## rhombohedral As3 Cd4 Cs1 [R-3m]
DFT-HSE06 results
calculated band gap: 0.1 eV

## tetragonal ordered Mg0.6Hg0.4Se [I-4m2]
r2SCAN+rVV10 results
hole mass (in the ab plane): 0.59 m_e
hole mass (along c): 21 m_e